At the rev-vdW-DF2 level, the band of the bend of SiH bonded to three Si (4 modes per cell) at the reacting site after the step Cl* + H* → HCl(g) (at two bonded surface atoms (Si-Cl and Si-H)) on H-terminated Si(110) (apart from the reaction site) (1.3 nm² cell) (remark: not checked against measurements; the product may have lower forms) shows an integrated IR absorption intensity per cell, polarised along the surface normal of 2.2 km/mol.